Calculated properties

1. CdBa₂Se₂F₂ (No. 115): Hartree-Fock photon energy at which the absorption coefficient reaches 10 μm⁻¹ 9.716 eV, reflectance at 589 nm 6.855 %, RI at 589 nm 1.709, optical constant k at λ = 589 nm 0.000, RI at 193 nm 1.847, optical constant k at λ = 193 nm 0.000
2. ordered Si₁.₅Ge₀.₅C₃ (No. 8): r2SCAN photon energy at which the absorption coefficient reaches 10 μm⁻¹ 3.791 eV, reflectance at 589 nm 23.46 %, RI at 589 nm 2.878, optical constant k at λ = 589 nm 0.025, RI at 193 nm 3.687, optical constant k at λ = 193 nm 1.588